{"compound": "(101)-oriented alpha-cristobalite SiO₂ with a silanol number of 4.9 OH/nm2 (all single silanols)", "system": "reaction In-O-H* + SiH3(NiPr2) → In-O-SiH3* + HNiPr2 (next cycle's ligand exchange; following O-H* + InMe3 → O-InMe2* + CH4 and then O-InMe2* + H2O → O-InMe(OH)* + CH4 and then O-InMe(OH)* + H2O → O-In(OH)2* + CH4; the grafted In is bonded to one O and one OH of the surface), cell area 1.63 nm²", "method": "HSE06-D3(BJ)//r2SCAN+rVV10", "remark": "r2SCAN+rVV10 missed its lab check on barriers; a barrierless path may exist; a lower path may exist; other bonds change too; the starting surface has a lower form", "E_a,rev (from adsorbed products) [eV]": 1.55, "effective activation barrier E_eff (maximum height of any state above any preceding state, desorption included) [eV]": 1.34}
{"compound": "AsGaIn≡As• centre near the interface of Al₂O₃ on As-terminated In₀.₅Ga₀.₅As(001)", "system": "1.3 Å into the In0.5Ga0.5As from interface 1, the upper As-terminated (001) face of In0.5Ga0.5As against Al2O3, total charge -1, reaction: As-H → bare As + H in a nearby bond", "method": "HSE06", "remark": "one path at one site in one model; the bonds that change differ from those named; an end point may not be fully relaxed; may include a change elsewhere in the stack; more than one step, with one saddle converged; the path dips below its end; not checked against measurements", "barrier height for the reverse reaction [eV]": 0.57}
{"compound": "uncovered monoclinic HfO₂ (001)", "system": "etch step Cl2(g) → Cl (on 1 Hf and 1 O) + Cl (on 2 Hf), with the surface's Hf-O formed, and Hf-O parted (Cl2 breaking its Cl-Cl bond), 1.06 nm² supercell", "method": "r2SCAN+rVV10", "remark": "not checked against measurements; a barrierless path may exist; a higher saddle may lie on the way; the saddle covers only a later part of the step; the saddle covers only part of the step; the saddle may be that of another motion; the surface is metastable, as it has a lower form", "energy barrier for the back reaction [eV]": 0.47}
{"compound": "β-Si₃N₄(0001) surface with 6.0 NH₂ and 6.0 NH groups per nm²", "system": "etch step (*N)SiF3 + HF(g) → *NH + SiF4(g) (HF breaking the last Si-N back bond; once the site has reacted with 2 HF; the site also has a dative bond), 1.50 nm² supercell", "method": "r2SCAN+rVV10", "remark": "this method missed its lab check on barriers; a higher saddle may lie on the way; other bonds change too; the by-product is still bonded; the reference surface relaxed to a lower form; the saddle covers only a later part of the step; the saddle covers only part of the step", "E_a,rev (from the adsorbed products) [eV]": 1.52}
{"compound": "Si0.5Ge0.5(100)-(2×1), with one H on each dimer atom", "system": "etch step (*Si)Ge(OH)3 + H2O(g) + H2O(g) → *SiH + Ge(OH)4(g) + H2O(g) (H2O breaking the last Ge-Si back bond, with a second H2O as the proton's relay; once the site has reacted with 2 H2O), at the Ge that starts bonded to O at 1.78, O at 1.79, O at 1.80 and Si at 2.40 Å, whose 2.40 Å bond breaks, 1.22 nm² cell", "method": "HSE06-D3(BJ)//r2SCAN+rVV10 with a CCSD(T) cluster correction", "remark": "r2SCAN+rVV10 missed its lab check on barriers; may include the relief of strain in an etched pit; one random arrangement of the alloy; the relay never takes the proton", "reverse barrier height measured from the adsorbed product state [eV]": 2.23}
{"compound": "trivalent germanium center back-bonded to three silicon atoms near the SiO₂/Si₀.₇₅Ge₀.₂₅(001) interface (relaxed Si₀.₇₅Ge₀.₂₅)", "system": "0.5 Å into the Si0.75Ge0.25 from interface 2, total charge 0, reaction: Ge• + H2O → Ge-OH + H", "method": "r2SCAN", "remark": "one path at one site in one model; the released atom ends up bonded, not free; an end point may not be fully relaxed; the products have a lower arrangement; not checked against measurements", "barrier height for the reverse reaction [eV]": 0.53, "reaction energy [eV]": 1.25}
{"compound": "clean InP(111)A-2×2", "system": "reaction GaCl3(g) → GaCl2* + Cl* (dissociative adsorption; GaCl2 goes to the P atom and Cl to the In atom) at two bonded surface atoms (bare In and bare P), 1.80 nm² cell", "method": "r2SCAN+rVV10", "remark": "this method missed its lab check on barriers; other bonds change too", "activation energy for the back reaction [eV]": 0.83}
{"compound": "vacant oxygen site near the boundary between (001)-oriented SnO and its amorphous Al₂O₃ overlayer", "system": "2.7 Å into the amorphous Al2O3 from interface 1, total charge +1, reaction: H in the O vacancy → the vacancy + H on a nearby anion", "method": "HSE06+D3(BJ)", "remark": "one path at one site in one model; an end point may not be fully relaxed; the products have a lower arrangement; not checked against measurements", "barrier height for the reverse reaction [eV]": 0.09, "reaction energy [eV]": 2.12}
{"compound": "vacant O site near the interface of orthorhombic-phase HfO₂(100) on amorphous SiO₂", "system": "0.3 Å into the orthorhombic HfO2 from interface 1, total charge +2, reaction: H in the O vacancy + H on a nearby anion → the vacancy + H2", "method": "r2SCAN", "remark": "one path at one site in one model; an end point may not be fully relaxed; more than one step, with one saddle converged; the path dips below its end; not checked against measurements", "barrier height for the reverse reaction [eV]": 0.56}
{"compound": "InN(10-10) clean surface", "system": "reaction Mg(C5H5)2(g) → MgC5H5* + C5H5* (dissociative adsorption; MgC5H5 goes to the N atom and C5H5 to the In atom) at two bonded surface atoms (bare In and bare N), 1.61 nm² supercell", "method": "rev-vdW-DF2//r2SCAN+rVV10", "remark": "r2SCAN+rVV10 missed its lab check on barriers; a higher saddle may lie on the way; the saddle covers only a later part of the step; the saddle covers only part of the step; the saddle may be that of another motion", "activation energy of the reverse reaction starting from an intermediate [eV]": 0.11}
{"compound": "hydroxylated rutile SnO₂(110) with 4.7 terminal OH and 4.7 μ-OH per nm²", "system": "reaction O-In(acac)2* + H2O → O-In(OH)(acac)* + Hacac (co-reactant's ligand exchange; following O-H* + In(acac)3 → O-In(acac)2* + Hacac; the grafted In is bonded to one O and one OH of the surface), 1.29 nm² supercell", "method": "RPBE//r2SCAN+rVV10", "remark": "r2SCAN+rVV10 missed its lab check on barriers; a higher saddle may lie on the way; other bonds change too; sensitive to the slab's thickness", "activation energy of the reverse reaction starting from the adsorbed products [eV]": 0.55, "ΔE‡_overall, largest rise from any state to a subsequent one, desorption step included [eV]": 0.74}
{"compound": "an N vacancy near the interface of Al2O3 on Al0.25Ga0.75N(0001)", "system": "6.1 Å into the Al0.25Ga0.75N from interface 2, the N face, (000-1), of Al0.25Ga0.75N against Al2O3, total charge +1, reaction: the N vacancy + H2 → 2 H on its cations", "method": "r2SCAN", "remark": "one path at one site in one model; the H2 is bound to the site; a doubtful saddle; no saddle lies above both ends; not checked against measurements", "barrier height for the reverse reaction [eV]": 1.85}
{"compound": "an O vacancy near the interface of SiO2 on Si0.5Ge0.5(001) strained to Si", "system": "0.9 Å into the Si0.5Ge0.5 from interface 1, total charge 0, reaction: Si-Si + H2O → Si-OH + H-Si", "method": "r2SCAN", "remark": "one path at one site in one model; the bonds that change differ from those named; not checked against measurements", "barrier height for the reverse reaction [eV]": 1.52}
{"compound": "V_O defect in the interface region of HfO₂ on GaN(0001)", "system": "0.8 Å into the amorphous HfO2 from interface 1, the Ga face, (0001), of GaN against HfO2, total charge +2, reaction: H in the O vacancy + H on a nearby anion → the vacancy + H2", "method": "r2SCAN", "remark": "one path at one site in one model; may include a change elsewhere in the stack; not checked against measurements", "barrier height for the reverse reaction [eV]": 0.28}
{"compound": "hydroxylated monoclinic ZrO2(-111), with 4.5 bridging OH per nm²", "system": "reaction O-AlEt2* + H2O → O-AlEt(OH)* + C2H6 (co-reactant's ligand exchange; following O-H* + AlEt3 → O-AlEt2* + C2H6; the grafted Al is bonded to two O of the surface), 1.33 nm² cell", "method": "HSE06-D3(BJ)//r2SCAN+rVV10", "remark": "r2SCAN+rVV10 missed its lab check on barriers; a higher saddle may lie on the way; a lower path may exist; other bonds change too; the barrier may be largely the molecule's release from another site", "E_a,rev (from adsorbed products) [eV]": 2.69}
{"compound": "slab of Si(100)-(2×1) with one NH₂ and one H bonded to every dimer, NH₂ lining one side of the row and H the other", "system": "etch step (*Si)2(*SiH)Si(NH2) + HCl(g) → (*Si)2(*SiH)SiCl + NH3(g) (HCl replacing NH2), cell area 1.18 nm²", "method": "RPBE//r2SCAN+rVV10", "remark": "r2SCAN+rVV10 missed its lab check on barriers; a higher saddle may lie on the way; the saddle covers only a later part of the step; the saddle covers only part of the step", "reverse barrier height measured from the adsorbed product state [eV]": 0.48}
{"compound": "Si dangling bond backed by two Si and one Ge near the interface of the HfO₂/SiO₂ stack on Si₀.₅Ge₀.₅(001) strained to Si", "system": "0.6 Å into the Si0.5Ge0.5 from interface 4, the lower (001) face of Si0.5Ge0.5 against SiO2, total charge +1, reaction: Si-H + H on an anion → bare Si + H2", "method": "HSE06", "remark": "one path at one site in one model; this method missed its lab check", "barrier height for the reverse reaction [eV]": 0.34}
{"compound": "Ru(10-10) with 1.1×10¹⁴ F/cm² on its terrace", "system": "etch step *RuO + *F → RuOF(g) (the Ru is an adatom, and takes F from the terrace), 0.92 nm² supercell", "method": "r2SCAN+rVV10", "remark": "not checked against measurements; r2SCAN+rVV10's magnetism here may be an artefact; the product is barely a minimum", "E_a,rev (from the adsorbed products) [eV]": 0.00}
{"compound": "•Ge≡Ge3 defect near the Al₂O₃/Ge(001) interface", "system": "0.7 Å into the Ge from interface 1, the upper (001) face of Ge against Al2O3, total charge 0, reaction: Ge-H + H′2 → Ge-H′ + HH′", "method": "HSE06", "remark": "one path at one site in one model; an end point may not be fully relaxed; the climb out of an intermediate well exceeds this barrier; more than one step, with one saddle converged; HSE06 and r2SCAN have different tops; not checked against measurements", "barrier height for the reverse reaction [eV]": 0.24}
{"compound": "clean Ge(001)-(2×1) surface", "system": "reaction SiH4(g) → SiH3* + H* (dissociative adsorption; SiH3 goes to the Ge atom and H to the B atom) at the two atoms of one dimer (bare Ge and bare B), 2.56 nm² supercell", "method": "r2SCAN+rVV10", "remark": "this method missed its lab check on barriers; a higher saddle may lie on the way; the saddle covers only a later part of the step; the saddle covers only part of the step", "activation energy for the back reaction [eV]": 1.20}
{"compound": "O vacancy near the interface of HfO₂/SiO₂ on the (110) surface of Si", "system": "0.5 Å into the amorphous SiO2 from interface 1, the upper (110) face of Si against SiO2, total charge +1, reaction: among the atoms of Si-H-Si, a step that breaks Si-H and forms Si-Si and O-H", "method": "HSE06", "remark": "one path at one site in one model; a more direct path may be much lower; more than one step, with one saddle converged; the products have a lower arrangement; not checked against measurements", "barrier height for the reverse reaction [eV]": 1.28}
{"compound": "ZnF₂(110) with a single ZnF₂ unit added", "system": "ligand transfer F* + Sn(acac)2 → acac* + SnF(acac), which hands acac to the added Zn atom (originally bonded to 5 F), 1.65 nm² supercell", "method": "r2SCAN+rVV10", "remark": "this method missed its lab check on barriers; a higher saddle may lie on the way; a lower path may exist; the saddle covers only a later part of the step; the saddle covers only part of the step", "activation energy of the reverse reaction, measured from an intermediate [eV]": 0.44}
{"compound": "anatase TiO₂(001) with a terminal hydroxyl coverage of 4.7 OH/nm²", "system": "reaction OH* + MeSO3H → O3SMe* + H2O (surface group's replacement), 1.28 nm² supercell", "method": "HSE06-D3(BJ)//r2SCAN+rVV10", "remark": "not checked against measurements; a higher saddle may lie on the way; the saddle covers only a later part of the step; the saddle covers only part of the step", "activation energy of the reverse reaction starting from the adsorbed products [eV]": 0.05}